Computed values

According to SevenNet-0 (machine-learned potential), CsKI2O6 in Pm (remark: doubtful: the cell and its end members may not have kept one structure) has a ΔH_mix relative to CsIO₃ (Pmn21) and KIO₃ (Pmn21) of 6.447 meV per atom.